the formation of Rh* and F* from RhF* on the Rh(111) surface with Zn preadsorbed at an areal density of 11.9 nm⁻² (simulation cell of 1.01 nm² in the surface plane) was studied in optB88-vdW//rev-vdW-DF2 (remark: the same calculation in rev-vdW-DF2 missed its lab check on clean surfaces' barriers; the surface itself rearranges; the layer rearranges into a higher form than its reference, and a lower one may exist), where its reverse activation barrier from the separately adsorbed products equals 0.35 eV.
Within r2SCAN ΔSCF on r2SCAN+rVV10 geometries, a C atom (in C6H16NSi; bonded to 3 H and C; one of 4 alike) of reacted SiH3(NiPr2) (split into C6H16NSi (on Hf and O) and H (on Hf)) on clean monoclinic HfO2(001) surface (θ = 0.95 nm⁻²) (remark: its lab check passed, but had no case like this; the surface is metastable, as it has a lower form; other products may be lower) is found to have a C 1s binding energy (referenced to the vacuum level of the adsorbate-free surface, calibrated to one measured line) of 290.27 eV.